monoclinic Ga2O3, nearest-neighbor Cl_O–Zn_Ga pair, charge +1, spin 1/2, on the Ga site with 4 O at a mean 1.84 Å and the O site with 3 Ga at a mean 1.91 Å, about C1 symmetry, nucleus: Cl with 1 Zn at 2.31 Å and 2 Ga at 2.35 to 2.37 Å, part of the defect, 3.18 Å from the atom with the most spin by r2SCAN on HSE06 geometries (remark: the isotropic part lacks core polarization; in a test radical the isotropic part was over 25% off the all-electron value) → a_iso(³⁵Cl) -0.43 MHz, A_aniso(³⁵Cl) (A∥ = A_iso + 2A_aniso) 1.06 MHz